DFT-r2SCAN predicts that Sc2Pd8Si3As2 (Cmce) has a cell volume per atom of 16.2 Å³/atom.
r2SCAN+D4 gives AuCu₂Te₃ (Cmcm, orthorhombic) a cell volume per atom of 24.8 Å³/atom.
DFT-r2SCAN predicts that RhRu₂Ge₃ (P2₁2₁2₁, orthorhombic) has a cell volume per atom of 14.4 Å³/atom.
r2SCAN+rVV10 predicts that (NH4)2Mo7S14·2NH3 (Pm) has a cell volume per atom of 14.2 Å³/atom.